{"formula": "(010) W₃Ge₂Si₄ surface", "sg": "C2/m, No. 12", "case": "4.6 Å thick film", "xc": "PBEsol", "average nearest-neighbor distance [Å]": 2.517, "film thickness (nucleus to nucleus) [Å]": 3.883, "minimum distance between any two atoms [Å]": 2.459}
{"formula": "Al2AsBi", "sg": "P3m1", "case": "(11-20) surface, 6.4 Å film", "xc": "PBEsol", "average nearest-neighbor distance [Å]": 2.521, "film thickness (nucleus to nucleus) [Å]": 5.074, "minimum distance between any two atoms [Å]": 2.432}